Simulation summary

r²SCAN run on NaSnBr3 in P31c finished: clamped-ion dielectric permittivity ε(∞) = 4.47
r²SCAN run on Rb6SeI in Amm2 finished: enthalpy of formation = -0.81 eV per atom